When a RhSi (110) contact on La2SiO5 (010) is calculated with r²SCAN+rVV10 with HSE06 band edges (remark: this method failed a lab check: a barrier's change between two metals on one substrate), the n-type Schottky barrier is 2.66 eV and the p-type Schottky barrier is 3.58 eV. We ran r²SCAN+rVV10 with HSE06 band edges on a ScGe2 (010) contact on Ba2SnO4 (001) (remark: this method failed a lab check: a barrier's change between two metals on one substrate) and found that its n-type Schottky barrier is 0.882 eV and its p-type Schottky barrier is 3.54 eV. We ran r²SCAN+rVV10 with HSE06 band edges on a TiN (100) contact on AgGaTe2 (110) (remark: this method failed a lab check: a barrier's change between two metals on one substrate) and found that its n-type Schottky barrier is 0.915 eV and its p-type Schottky barrier is 0.143 eV. We ran r²SCAN+rVV10 with HSE06 band edges on ML GeSe on a Nb (100) electrode (remark: the sheet didn't stay whole; this method failed a lab check: a barrier's change between two contacts, against spectra) and found that its n-type Schottky barrier is 0.980 eV and its p-type Schottky barrier is 0.890 eV. When a NiSi2 contact to Ge (111) is calculated with r²SCAN with HSE06 band edges, the n-type Schottky barrier is 0.569 eV and the p-type Schottky barrier is 0.0834 eV. We ran r²SCAN+rVV10 with HSE06 band edges on a NdTe (100) contact on WS2 (0001) (remark: this method failed a lab check: a barrier's change between two metals on one substrate; 4f levels left out) and found that its n-type Schottky barrier is 0.432 eV and its p-type Schottky barrier is 1.07 eV. When the ZrO2 (210) (polar orthorhombic hafnia structure)–TiN (001) interface is calculated with r²SCAN+rVV10 with HSE06 band edges, the n-type Schottky barrier is 1.24 eV. As measured, TiN on ZrO2 has a Schottky barrier for electrons of 2 eV (film, in ZrO2/SrO/ZrO2 capacitor stack, approximate, internal photoemission). We ran r²SCAN+rVV10 with HSE06 band edges on the NaTaO3 (120) (orthorhombic perovskite structure)–TiN (001) interface and found that its n-type Schottky barrier is -0.271 eV. When ML MoTe2 on a WSi2 (110) electrode is calculated with r²SCAN+rVV10 with HSE06 band edges (remark: this method failed a lab check: a barrier's change between two contacts, against spectra), the n-type Schottky barrier is 0.562 eV and the p-type Schottky barrier is 0.814 eV. We ran r²SCAN with HSE06 band edges on Na on GaAs(001) (remark: this method failed a lab check: a barrier's change between two contacts on one III–V crystal; this method failed a lab check: a barrier's change between two nitrides or other such compounds on Si or Ge) and found that its n-type Schottky barrier is 0.475 eV and its p-type Schottky barrier is 0.751 eV. When the YF3 (001) (β-YF3 structure)–Ta (110) interface is calculated with r²SCAN+rVV10 with HSE06 band edges, the n-type Schottky barrier is 3.47 eV. We ran r²SCAN+rVV10 with HSE06 band edges on a TiSi2 (001) [Fddd] contact on MgSiAs2 (110) (remark: this method failed a lab check: a barrier's change between two metals on one substrate) and found that its n-type Schottky barrier is 0.637 eV and its p-type Schottky barrier is 1.12 eV. When Mg(0001) on NaF(001) (rock salt structure) is calculated with r²SCAN+rVV10 with HSE06 band edges, the n-type Schottky barrier is 2.59 eV. When an AuSn4 (001) contact on CsCuO (110) is calculated with r²SCAN+rVV10 with HSE06 band edges (remark: this method failed a lab check: a barrier's change between two metals on one substrate), the n-type Schottky barrier is 1.51 eV and the p-type Schottky barrier is 0.677 eV. When the Sr-terminated SrSnO3 (010) (orthorhombic perovskite structure)–Tl (0001) interface is calculated with r²SCAN+rVV10 with HSE06 band edges, the n-type Schottky barrier is 0.491 eV. When amorphous Zr0.6Al0.4O1.8 on GaN is calculated with r²SCAN with hybrid band edges (remark: a learned potential made the glass; this method failed a lab check: barrier for electrons), the conduction band discontinuity (Zr0.6Al0.4O1.8 minus GaN) is 1.67 eV. When a hexagonal C (0001) contact on CaNb2O4 (011) is calculated with r²SCAN+rVV10 with HSE06 band edges (remark: this method failed a lab check: a barrier's change between two metals on one substrate), the n-type Schottky barrier is 1.61 eV and the p-type Schottky barrier is 0.486 eV. We ran r²SCAN+rVV10 with HSE06 band edges on a TiGa3 (101) contact on SnO2 (101) (remark: this method failed a lab check: a barrier's change between two metals on one substrate) and found that its n-type Schottky barrier is -0.311 eV and its p-type Schottky barrier is 3.16 eV. When the YF3 (010) (β-YF3 structure)–Ti (0001) interface is calculated with r²SCAN+rVV10 with HSE06 band edges, the n-type Schottky barrier is 3.05 eV. We ran r²SCAN with HSE06 band edges on a Hf contact to ZnSe (110) (remark: this method failed a lab check: a barrier's change between two contacts on one III–V crystal; this method failed a lab check: a barrier's change between two nitrides or other such compounds on Si or Ge) and found that its n-type Schottky barrier is 0.512 eV and its p-type Schottky barrier is 1.78 eV. When a K contact to AlP (110) is calculated with r²SCAN with HSE06 band edges (remark: this method failed a lab check: a barrier's change between two contacts on one III–V crystal; this method failed a lab check: a barrier's change between two nitrides or other such compounds on Si or Ge), the n-type Schottky barrier is 0.406 eV and the p-type Schottky barrier is 1.85 eV. We ran r²SCAN+rVV10 with HSE06 band edges on an YGe (111) contact on Ba3As2O8 (01-15) (remark: this method failed a lab check: a barrier's change between two metals on one substrate) and found that its n-type Schottky barrier is 1.10 eV and its p-type Schottky barrier is 5.17 eV. When P4/mbm Nb3B2(100) on C2/c Y2SiO5(10-1), fit 2 is calculated with r²SCAN+rVV10 with HSE06 band edges (remark: this method failed a lab check: a barrier's change between two metals on one substrate), the n-type Schottky barrier is 1.57 eV and the p-type Schottky barrier is 4.99 eV. When ML SnS on a CoSi2 (111) electrode is calculated with r²SCAN+rVV10 with HSE06 band edges (remark: this method failed a lab check: a barrier's change between two contacts, against spectra), the n-type Schottky barrier is 1.30 eV and the p-type Schottky barrier is 0.836 eV. We ran r²SCAN+rVV10 with HSE06 band edges on Fm-3m NbN(100) on F-43m SiC(100) (remark: this method failed a lab check: a barrier's change between two metals on one substrate) and found that its n-type Schottky barrier is 1.01 eV and its p-type Schottky barrier is 1.22 eV. We ran r²SCAN+rVV10 with HSE06 band edges on a ZrS (001) contact on Ge2As2Te5 (0001) (remark: this method failed a lab check: a barrier's change between two metals on one substrate) and found that its n-type Schottky barrier is -0.0481 eV and its p-type Schottky barrier is 0.500 eV. We ran r²SCAN+rVV10 with HSE06 band edges on a Mg (0001) contact on CaIn2P2 (10-10), fit 2 (remark: this method failed a lab check: a barrier's change between two metals on one substrate) and found that its n-type Schottky barrier is 1.41 eV and its p-type Schottky barrier is -0.273 eV. We ran r²SCAN+rVV10 with HSE06 band edges on a ScTe (10-10) contact on CaZn2P2 (0001) (remark: this method failed a lab check: a barrier's change between two metals on one substrate) and found that its n-type Schottky barrier is 0.501 eV and its p-type Schottky barrier is 0.995 eV. We ran r²SCAN+rVV10 with HSE06 band edges on an Ag2F (01-11) contact on BeSe (110) (remark: this method failed a lab check: a barrier's change between two metals on one substrate) and found that its n-type Schottky barrier is 1.79 eV and its p-type Schottky barrier is 1.54 eV. We ran r²SCAN with HSE06 band edges on a WSi2 contact to GaSb (110) (remark: this method failed a lab check: a barrier's change between two contacts on one III–V crystal; this method failed a lab check: a barrier's change between two nitrides or other such compounds on Si or Ge) and found that its n-type Schottky barrier is 0.264 eV and its p-type Schottky barrier is 0.273 eV. When a WSi2 contact to BP (001) is calculated with r²SCAN with HSE06 band edges (remark: this method failed a lab check: a barrier's change between two contacts on one III–V crystal; this method failed a lab check: a barrier's change between two nitrides or other such compounds on Si or Ge), the n-type Schottky barrier is 0.922 eV and the p-type Schottky barrier is 1.03 eV. We ran r²SCAN with HSE06 band edges on a TiSi contact to InAs (110) (remark: this method failed a lab check: a barrier's change between two contacts on one III–V crystal; this method failed a lab check: a barrier's change between two nitrides or other such compounds on Si or Ge) and found that its n-type Schottky barrier is -0.381 eV and its p-type Schottky barrier is 0.630 eV.